DFT results

r2SCAN meta-GGA gives ordered PbS0.5Te0.5 [#8] a mean interatomic distance between sulfur and its 6 nearest neighbouring atoms of 3.048 Å.
r2SCAN meta-GGA predicts that Na3 S1 Se5 Y3 [#8] has a mean interatomic distance between sulfur and its 6 nearest neighbouring atoms of 2.888 Å and a mean interatomic distance between selenium and its 6 nearest neighbouring atoms of 2.940 Å.